{"compound": "YTeS", "space_group": "Immm, No. 71", "method": "r2SCAN+rVV10", "calculated band gap [eV]": 0.0}